DFT results

Within hybrid DFT (HSE06), a (110) film of Ti4IrCu (about 8 Å thick) is found to have a calculated band gap of 0.00 eV.